DFT results

PBEsol ΔSCF on HSE06 geometries gives an O atom (bonded to 1 H at 0.97 Å, 1 Al at 1.88 Å and 1 Zn at 1.92 Å; bonded to the added H; 0.3 Å into the amorphous Al2O3 from the interface) at an O vacancy with added 2 H (charge +4; 0.3 Å into the amorphous InGaZn4O7 from the interface) in a stack of Al<sub>2</sub>O<sub>3</sub> on InGaZn<sub>4</sub>O<sub>7</sub> (both amorphous) (remark: atoms' shifts narrowly missed their lab check; one small model of the interface; includes a wider rearrangement of the stack; atoms move off their sites; the passivant doesn't stay bonded at the defect; includes this model's interface dipole) a core-level O 1s binding-energy shift (relative to the mean line inside the amorphous InGaZn4O7 without the defect) of 2.67 eV, an initial-state part of the O 1s shift (relative to the mean line inside the amorphous InGaZn4O7 without the defect) of 1.36 eV and a final-state (screening) part of the O 1s shift (relative to the mean line inside the amorphous InGaZn4O7 without the defect) of 1.31 eV. r²SCAN+rVV10 gives initially bare (110)-oriented InP after a surface uptake of 6.1 × 10¹⁴ HF/cm² (surface area of 1.47 nm² per cell) a number of broken back bonds in the cell of 0.0. HSE06-D3(BJ)//r²SCAN+rVV10 gives the reaction Si-H* + SiH(NMe2)3 → Si-SiH(NMe2)2* + HNMe2 (ligand exchange on a hydrogen-ended surface) on (2×1)-reconstructed Si<sub>0.5</sub>Ge<sub>0.5</sub>(100) surface with each dimer atom capped by a single hydrogen atom (A = 1.22 nm² per surface cell) (remark: not checked against measurements; one random arrangement of the alloy) an activation barrier (from the adsorbed state) of 1.08 eV, a transition-state energy (relative to the separated reactants) of 0.36 eV and a reverse barrier (from the adsorbed products) of 0.32 eV. r2SCAN predicts that oxygen at an interstitial site (O<sub>i</sub>) in ruthenium silicide RuSi in Pm-3m, no. 221 (alternative low-energy configuration, O coordinated to 2 Si and 2 Ru, 1.60 Å from the closest Si site of the defect-free lattice) has a vibrational energy ħω of O in the fixed host (lowest of three modes) of 55 meV, a vibrational energy ħω of O in the fixed host (middle of three modes) of 68 meV and a vibrational energy ħω of O in the fixed host (highest of three modes) of 78 meV.